{"formula": "AgCuSn", "sg": "I4/mmm", "case": "(1 0 0) surface plane, 4.1 Å film", "xc": "PBEsol", "average distance from each atom to its closest neighbor [Å]": 2.572, "slab thickness between the outermost nuclei [Å]": 3.542, "minimum interatomic distance [Å]": 2.495}
{"formula": "perovskite SrIrO3", "sg": "Pnma", "case": "(100) surface, 8.4 Å film", "xc": "r2SCAN", "average distance from each atom to its closest neighbor [Å]": 2.051, "slab thickness between the outermost nuclei [Å]": 8.150, "minimum interatomic distance [Å]": 1.828}
{"formula": "Pt", "sg": "P63/mmc", "case": "(0001) surface plane, 11.5 Å film", "xc": "r2SCAN", "average distance from each atom to its closest neighbor [Å]": 2.756, "slab thickness between the outermost nuclei [Å]": 9.315, "minimum interatomic distance [Å]": 2.756}
{"formula": "MgAg2GeO4", "sg": "I-4", "case": "(100) surface, 12.5 Å film", "xc": "PBEsol", "average distance from each atom to its closest neighbor [Å]": 1.912, "slab thickness between the outermost nuclei [Å]": 11.81, "minimum interatomic distance [Å]": 1.722}
{"formula": "RhCo4Pt3", "sg": "C2/m", "case": "(0 1 0) surface plane, 4.0 Å film", "xc": "r2SCAN", "average distance from each atom to its closest neighbor [Å]": 2.453, "slab thickness between the outermost nuclei [Å]": 2.656, "minimum interatomic distance [Å]": 2.250}
{"formula": "BiInO3", "sg": "R3c", "case": "(11-20) surface plane, 11.7 Å film", "xc": "HSE06", "average distance from each atom to its closest neighbor [Å]": 2.105, "slab thickness between the outermost nuclei [Å]": 10.85, "minimum interatomic distance [Å]": 2.034}
{"formula": "CrRh3", "sg": "P-6m2", "case": "(11-20) surface, 5.3 Å film", "xc": "r2SCAN", "average distance from each atom to its closest neighbor [Å]": 2.393, "slab thickness between the outermost nuclei [Å]": 3.918, "minimum interatomic distance [Å]": 2.258}
{"formula": "Cs2Pt3Te4", "sg": "Fmmm", "case": "(1 1 0) surface plane, 6.0 Å film", "xc": "r2SCAN", "average distance from each atom to its closest neighbor [Å]": 2.830, "slab thickness between the outermost nuclei [Å]": 5.247, "minimum interatomic distance [Å]": 2.530}
{"formula": "TaNbCN", "sg": "P3m1", "case": "(11-20) surface, 7.4 Å film", "xc": "r2SCAN", "average distance from each atom to its closest neighbor [Å]": 2.131, "slab thickness between the outermost nuclei [Å]": 5.785, "minimum interatomic distance [Å]": 2.002}
{"formula": "Pt2Sn", "sg": "I4/mmm", "case": "(1 0 0) surface plane, 7.8 Å film", "xc": "r2SCAN", "average distance from each atom to its closest neighbor [Å]": 2.637, "slab thickness between the outermost nuclei [Å]": 6.493, "minimum interatomic distance [Å]": 2.581}
{"formula": "RuCoGaGe", "sg": "F-43m", "case": "(1 1 0) surface plane, 8.3 Å film", "xc": "r2SCAN", "average distance from each atom to its closest neighbor [Å]": 2.461, "slab thickness between the outermost nuclei [Å]": 6.706, "minimum interatomic distance [Å]": 2.385}
{"formula": "RhZn2Al6", "sg": "P-62m", "case": "(10-10) surface plane, 6.1 Å film", "xc": "r2SCAN", "average distance from each atom to its closest neighbor [Å]": 2.603, "slab thickness between the outermost nuclei [Å]": 4.650, "minimum interatomic distance [Å]": 2.553}
{"formula": "Nb4V2C3", "sg": "P31m", "case": "(10-10) surface, 9.1 Å film", "xc": "r2SCAN", "average distance from each atom to its closest neighbor [Å]": 2.055, "slab thickness between the outermost nuclei [Å]": 7.630, "minimum interatomic distance [Å]": 1.950}
{"formula": "LaRh2B2N", "sg": "I4/mmm", "case": "(1 0 0) surface plane, 9.7 Å film", "xc": "r2SCAN", "average distance from each atom to its closest neighbor [Å]": 1.895, "slab thickness between the outermost nuclei [Å]": 7.698, "minimum interatomic distance [Å]": 1.404}
{"formula": "Hf2Co2Au", "sg": "P4/mbm", "case": "(100) surface, 10.4 Å film", "xc": "r2SCAN", "average distance from each atom to its closest neighbor [Å]": 2.570, "slab thickness between the outermost nuclei [Å]": 8.926, "minimum interatomic distance [Å]": 2.472}
{"formula": "LiAuC2", "sg": "P-6m2", "case": "(11-20) surface plane, 5.6 Å film", "xc": "HSE06", "average distance from each atom to its closest neighbor [Å]": 1.664, "slab thickness between the outermost nuclei [Å]": 3.949, "minimum interatomic distance [Å]": 1.235}
{"formula": "WAs2", "sg": "Cmc21", "case": "(0 1 0) surface plane, 5.9 Å film", "xc": "r2SCAN", "average distance from each atom to its closest neighbor [Å]": 2.536, "slab thickness between the outermost nuclei [Å]": 4.645, "minimum interatomic distance [Å]": 2.523}
{"formula": "VRuRhZn", "sg": "F-43m", "case": "(1 1 0) surface plane, 8.4 Å film", "xc": "r2SCAN", "average distance from each atom to its closest neighbor [Å]": 2.462, "slab thickness between the outermost nuclei [Å]": 7.014, "minimum interatomic distance [Å]": 2.403}
{"formula": "AgCu2Al2", "sg": "P4/mbm", "case": "(1 0 0) surface plane, 10.7 Å film", "xc": "r2SCAN", "average distance from each atom to its closest neighbor [Å]": 2.542, "slab thickness between the outermost nuclei [Å]": 9.353, "minimum interatomic distance [Å]": 2.475}
{"formula": "HfTiCoIn", "sg": "P4mm", "case": "(1 1 0) surface plane, 8.4 Å film", "xc": "PBEsol", "average distance from each atom to its closest neighbor [Å]": 2.585, "slab thickness between the outermost nuclei [Å]": 6.670, "minimum interatomic distance [Å]": 2.349}
{"formula": "BaAg", "sg": "Pnma", "case": "(0 1 0) surface plane, 4.9 Å film", "xc": "r2SCAN", "average distance from each atom to its closest neighbor [Å]": 3.037, "slab thickness between the outermost nuclei [Å]": 2.729, "minimum interatomic distance [Å]": 2.739}
{"formula": "post-perovskite CaSnO3", "case": "(1 1 0) surface plane, 6.0 Å film", "xc": "HSE06", "average distance from each atom to its closest neighbor [Å]": 2.039, "slab thickness between the outermost nuclei [Å]": 5.039, "minimum interatomic distance [Å]": 1.939}
{"formula": "TiRh2Al3", "sg": "P4/mmm", "case": "(110) surface, 6.2 Å film", "xc": "r2SCAN", "average distance from each atom to its closest neighbor [Å]": 2.549, "slab thickness between the outermost nuclei [Å]": 4.409, "minimum interatomic distance [Å]": 2.465}
{"formula": "SrV2O6", "sg": "C2/c", "case": "(001) surface, 11.2 Å film", "xc": "r2SCAN", "average distance from each atom to its closest neighbor [Å]": 1.774, "slab thickness between the outermost nuclei [Å]": 10.66, "minimum interatomic distance [Å]": 1.644}
{"formula": "Bi2Sb4S3Te6", "sg": "Cm", "case": "2D sheet, 2 layers", "xc": "HSE06+D3", "average distance from each atom to its closest neighbor [Å]": 2.856, "thickness excluding van der Waals radii [Å]": 17.67, "mean spacing of neighbouring layers [Å]": 10.21}
{"formula": "Mg2RuSn", "sg": "P63/mmc", "case": "(11-20) surface plane, 9.1 Å film", "xc": "r2SCAN", "average distance from each atom to its closest neighbor [Å]": 2.687, "slab thickness between the outermost nuclei [Å]": 7.101, "minimum interatomic distance [Å]": 2.544}
{"formula": "YPdGa", "sg": "Pnma", "case": "(0 0 1) surface plane, 15.0 Å film", "xc": "r2SCAN", "average distance from each atom to its closest neighbor [Å]": 2.667, "slab thickness between the outermost nuclei [Å]": 13.84, "minimum interatomic distance [Å]": 2.523}
{"formula": "Pt4Pd4Bi", "sg": "I4/mmm", "case": "(1 1 0) surface plane, 12.0 Å film", "xc": "r2SCAN", "average distance from each atom to its closest neighbor [Å]": 2.750, "slab thickness between the outermost nuclei [Å]": 10.20, "minimum interatomic distance [Å]": 2.680}
{"formula": "Hf2CuGe", "sg": "P21/m", "case": "(0 1 0) surface plane, 11.2 Å film", "xc": "PBEsol", "average distance from each atom to its closest neighbor [Å]": 2.536, "slab thickness between the outermost nuclei [Å]": 9.747, "minimum interatomic distance [Å]": 2.393}
{"formula": "HfZrO", "sg": "P3m1", "case": "(11-20) surface plane, 8.1 Å film", "xc": "r2SCAN", "average distance from each atom to its closest neighbor [Å]": 2.151, "slab thickness between the outermost nuclei [Å]": 6.403, "minimum interatomic distance [Å]": 2.064}
{"formula": "Hf3Mn2Pd", "sg": "P4/mmm", "case": "(101) surface, 9.0 Å film", "xc": "r2SCAN", "average distance from each atom to its closest neighbor [Å]": 2.702, "slab thickness between the outermost nuclei [Å]": 8.603, "minimum interatomic distance [Å]": 2.560}
{"formula": "SrNbO3", "sg": "R-3c", "case": "(11-20) surface plane, 11.4 Å film", "xc": "r2SCAN", "average distance from each atom to its closest neighbor [Å]": 2.091, "slab thickness between the outermost nuclei [Å]": 10.50, "minimum interatomic distance [Å]": 1.877}